First-principles data

1. Cu2Si3P5 (C2): r2SCAN volume 18 Å³ per atom
2. β-SeO2: r²SCAN+rVV10 static dielectric constant 10
3. SrC4O4 (C2/c): r2SCAN net magnetic moment 0.0 μB per atom
4. GdHfH4 (P4/mmm): r2SCAN density 9.22 g/cm³, energy above competing phases 3 meV/atom, cohesive energy 3.92 eV/atom, states at Fermi level 0.15 per eV per atom